Simulation summary

Within DFT-HSE06, K₆Na₂MnW₆O₂₄·12H₂O (R-3m, rhombohedral) is found to have a largest absolute integrated magnetization in any Mn atomic sphere of 2.75 Bohr magnetons.